First-principles data

Crystal & Symmetry & Case & Functional & Remark & Result \\
\hline
cyclo[CCH2CH2CHCHCH2CH2CH]* + O* → cyclo[CCCH2CH2CHCHCH2CH2]* + OH* on Ir(100) & - & - & rev-vdW-DF2 & this method missed its lab check & activation energy relative to the separately adsorbed reactants 0.31 eV \\
single added Ir atom in borophosphosilicate glass of composition B:P:Si = 3:2:14 & - & charge 0, mean over cells' lowest sites & PBEsol on r2SCAN geometries & not checked against measurements; the glass is a bond-switching model & formation energy in the Ir-rich limit (bulk Ir reference) 4.63 eV; insertion energy relative to an isolated Ir atom -3.74 eV \\
monoclinic HfO2 & - & zirconium-on-hafnium substitution next to a fluorine-on-oxygen substitution (ZrHf–FO), charge 0, spin 1/2, on the O site with 3 Hf at a mean 2.08 Å, about C1 symmetry, nucleus: F with 2 Hf at 2.10 to 2.25 Å and 1 Zr at 2.22 Å, part of the defect, 2.22 Å from the atom with the most spin & HSE06 & - & spin density integrated over the atom's Voronoi cell 0.052 electrons; net p-electron spin within the atom's projector augmented-wave sphere 0.008 electrons \\
anatase TiO2:C (1 C_Ti per 16 f.u.) & - & stress-free, space group P1 & PBEsol & not checked against measurements & frequency of the lowest optical mode at Γ in the 48-atom cell without LO-TO splitting 63 cm-1; highest optic-mode wavenumber at the Brillouin-zone centre (cell of 48 atoms, LO–TO splitting omitted) 1532 cm-1 \\
bare Ru(0001) & - & band of the Mo-F stretch of F bonded to Mo and Ru (the higher in wavenumber of 2 such; one mode per cell) at the reacting site after the step MoF6 → MoF5* + F*, 1.0 nm² cell & r2SCAN+rVV10 & not checked against measurements; the product may have lower forms & infrared band strength per cell for out-of-plane polarisation 8.2 km/mol \\
4H-SiC(0001):H (1 H per top Si) & - & etch step (*C)3Si• + CCl4(g) → (*C)3SiCl + CCl3(g) (the dangling bond taking Cl from CCl4), 0.98 nm² cell & RPBE//r2SCAN+rVV10 & not checked against measurements; on the hexagonally stacked one of this polytype's two terraces & reaction energy ΔE_r (free reactants → free products) -1.64 eV; energy change on forming the adsorbed products from the separated reactants -1.50 eV; desorption energy of the gas-phase product -0.13 eV \\
amorphous In-Zn oxide (In:Zn = 5:1) & - & O atom (bonded to 2 In and 2 Zn; 2.77 Å from the defect) at an O vacancy with one H 2.3 Å away (charge -1; as H on metal; the missing O was bonded to 1 In and 2 Zn; the metals nearest to the vacant site are Zn at 1.5 Å, Zn at 1.6 Å, In at 1.8 Å, In at 3.0 Å and In at 3.7 Å) & LAK on r2SCAN geometries & such values missed their lab check; a learned potential made the glass; it may ionize in a larger cell; metals trap two of the electrons, and in HSE06 such forms are almost never as stable as charge +1; the sign means little, as η is near 1 & nuclear quadrupole coupling constant C_Q of ¹⁷O -2.53 MHz \\
attack of HF2⁻ in water that cleaves the In–N bond of [In(OH)3–NH2]⁻ (an anionic cluster modeling InN in an alkaline environment) & - & 3 further explicit waters, etchant at 1 mol/L, a path on which the metal first binds the new group & PBE0-D3(BJ)/SMD//B3LYP-D4 & this method missed its lab check; continuum solvation is poor at so high a charge; another path, with a much lower barrier, may be taken instead; the metal has fewer neighbors than in many solids, so may react far more easily than its film; the metal may hold too few waters; ωB97M-V's barriers on metals are below measured ones & Gibbs free energy barrier at 25 °C (largest rise from the reactants or any preceding minimum) 35.4 kJ mol⁻¹; log10 k (Eyring, per bond, k in s⁻¹, 25 °C, 1 M etchant) 6.6 \\
amorphous SiO2 bearing 4.1 fluorine atoms per square nanometer & - & intact adsorbed HNMe2, coverage 0.69 per nm² & r2SCAN on r2SCAN+rVV10 geometries & one small patch, and a learned potential made the glass; the surface is metastable, as it has a lower form & vacuum level with the adsorbate relative to that of the adsorbate-free surface -0.99 eV \\
O3PbZr & Pbam & niobium-on-lead substitution (NbPb), on the 4h site with 8 O neighbours at a mean 2.73 Å & r2SCAN & - & d_min(Nb–O), q = +3 1.93 angstrom; off-center displacement of Nb (charge state +3) 0.48 angstrom; d_min(Nb–O), q = +1 2.12 angstrom; off-center displacement of Nb (charge state +1) 0.69 angstrom; d_min(Nb–O), q = -5 2.19 angstrom; off-center displacement of Nb (charge state -5) 1.43 angstrom \\
reaction Ni(CH2CHCH2)(Cp)* → Ni(cyclo[CCHCHCHCH])(CH2CHCH2)* + H* on Ni/Si-terminated NiSi(111) precovered with 4.3 I per nm² & - & 1.16 nm² cell & RPBE//rev-vdW-DF2 & the layer rearranges into a higher form than its reference, and a lower one may exist; the barrier may be too high, as the path starts above the reactants' lowest state; the reactant is unbound in this method, so this means little & activation barrier relative to the adsorbed reactant 1.07 eV \\
AlN & P6_3mc & brittle cleavage parallel to the (10-11) crystallographic plane, wurtzite structure, cut between atomic planes 0.39 Å apart, with Al outermost on both sides & HSE06 on r2SCAN geometries & not checked against measurements; may depend on the slab's thickness & relaxed work of separation W_sep in the 1×1 surface cell (both surfaces combined) 6.94 J m-2 \\
GaInO4Zn & R3m & lanthanum-on-gallium substitution (LaGa), in the growth that favours it most, with chemical potentials relative to the elements of -7.9 eV for La and -3.76 eV for Ga & r2SCAN with HSE06 band edges & not converged with the cell's size; not checked against measurements & formation energy (charge +2, Fermi level at VBM) 2.04 eV \\
the first transition state in the aqueous cleavage of the Si-O bond of Si(C(CH3)3)(OH)2-OSiH3 (a cluster model of a low-k film or a silane's monolayer) by HF & - & 3 further explicit waters, etchant at 1 mol/L, associative path; at this point: Si-F forms and H transfer & ωB97M-V/SMD//B3LYP-D4 & - & Wiberg bond order between the central Si and the leaving O 0.62; IAO net charge q(Si) of the central atom 1.78 e; IAO charge on the leaving O -1.03 e; Wiberg bond index (WBI) for the incipient Si–F bond 0.22 \\
isolated Zn adatom on O-terminated TiN(111) (a full O monolayer in place of the next N layer) & - & - & rev-vdW-DF2 & the same calculation in r2SCAN+rVV10 missed its lab check on barriers; the search for paths was incomplete; a saddle lies slightly off the traced path; an idealized termination & surface migration energy by the hopping mechanism, easiest direction 0.010 eV \\
Mo–Cl bond scission in surface-bound Mo((CH3)3CN)2Cl2, yielding Mo((CH3)3CN)2Cl* and Cl*, on a (110) molybdenum surface with 14.3 coadsorbed Zn atoms per nm² & - & 1.75 nm² cell & r2SCAN+rVV10//rev-vdW-DF2 & the same calculation in rev-vdW-DF2 missed its lab check on clean surfaces' barriers; an adsorbed state may be short-lived & activation barrier relative to the adsorbed reactant 0.01 eV \\
amorphous In-Zn-O with In:Zn = 2:1 & - & O atom (bonded to 2 In and 2 Zn; 3.89 Å from the defect) at an O vacancy (charge +2; the missing O was bonded to 4 In; nearest metals In at 2.4 Å, In at 2.4 Å, In at 2.7 Å, In at 2.9 Å and Zn at 3.6 Å) & r2SCAN & not checked against measurements; a learned potential made the glass; without the cell's charged background, about 0.2 eV higher per unit of positive charge; with the core hole its sign may differ & ΔE_B(O 1s, initial state) with respect to the pristine-film O average 0.28 eV; initial-state ΔBE(O 1s) vs. the same atom without the defect 0.04 eV \\
a-SiC:H with 42 at.% H (modeled as Si40C44H60) & - & reaction Si-C + HCl → Si-Cl + H-C of one molecule with one Si-C bond, at one 1.88 Å bond picked for a low transition state, with the attacked Si bonded to 3 C and 1 Si, and the leaving C to 2 H and 2 Si at angles of 111°, 111° and 112° to the bond & r2SCAN+rVV10 & this method missed its lab check on reaction energies; the glass is a bond-switching model & product-state energy with the free molecule plus empty glass as the zero of energy (negative = more stable) -0.68 eV \\
substrate-free cubic CeO2 film (Fm-3m fluorite phase, (111) orientation, 5 cation layers) & - & with 1 × (3 O replaced by 2 N) on each face per 51 Å² cell & r2SCAN+rVV10 & not checked against measurements; the k-mesh can miss a band edge & bulk-referenced electron affinity (average of the two surfaces) 3.54 eV \\
Si (Fd-3m) substitutionally doped with 1.5×10²¹ cm⁻³ V (3.12 at.%) & - & periodic array of neutral dopants, at the undoped r2SCAN lattice, no spin-orbit coupling & LAK on r2SCAN geometries & not checked against measurements; its carriers are neither clearly free nor bound & mag. moment/dopant 3 Bohr magnetons; V magnetic moment 2.28 Bohr magnetons; spin magnetic moment on the atoms coordinating V -0.02 Bohr magnetons \\
layered hexagonal (held flat) ZnO with Mn on 4.17% of the cation sites & - & stress-free, one quasi-random Zn46Mn2O48 cell & HSE06 on r2SCAN+rVV10 geometries & this method missed its lab check; a structure has almost no gap, so the k-mesh may be too coarse & calculated bandgap energy (counting any defect levels) 1.53 eV \\
a-Al2O3 between two W(110) contacts (6.2 extra O/nm²) & - & O atom (bonded to 3 Al at 1.70 to 1.86 Å; 2.7 Å from the defect's centre; 3.3 Å into the amorphous Al2O3 from the electrode's outer plane) at interstitial O (1.4 Å outside the electrode's outer plane) in a stack & PBEsol ΔSCF on r2SCAN geometries & atoms' shifts narrowly missed their lab check; one small model of the interface; the stack has a lower, rebuilt form; the oxide's binding energies are probably too high & O 1s CEBE (zero at E_F, scale calibrated to one measured line) 531.78 eV \\
alpha-Al2O3 & - & zirconium-on-aluminum substitution next to a zinc-on-aluminum substitution (ZrAl–ZnAl), charge +1, spin 1/2, about C1 symmetry, nucleus: O with 3 Al at 1.86 to 1.94 Å and 1 Zn at 2.20 Å, 2.7 Å from the atom with the most spin & PBEsol on HSE06 geometries & - & isotropic ¹⁷O HFCC -3.18 MHz; ¹⁷O anisotropic hfi parameter (A∥ − a)/2 -5.34 MHz; electric quadrupole interaction constant eQV_zz/h of O-17 2.28 MHz; spin density integrated over the atom's Voronoi cell 0.032 electrons \\
wurtzite-structure ZnO with 4.17% cation-site occupancy by aluminum and 2.08% charge-compensating metal-site vacancies & - & stress-free, one quasi-random Zn45Al2O48 cell & HSE06 & this method missed its lab check & calculated bandgap energy (counting any defect levels) 2.24 eV \\